Simulation summary

According to r2SCAN+rVV10, aniline adsorbed on hydroxylated monoclinic ZrO2(-111), with 2.3 terminal OH, 2.3 bridging OH and 2.3 H2O per nm² (intact molecule, surface coverage 0.75 nm^-2) has a shortest bond length between an N atom of the adsorbate and an Zr atom of the surface of 2.49 Å, a shortest N-H···O hydrogen bond length, from adsorbate H to acceptor O of 2.15 Å, a largest change in d(C–N) from the free to the adsorbed molecule of 0.030 Å and a largest change in d(N–H) from the free to the adsorbed molecule of 0.011 Å.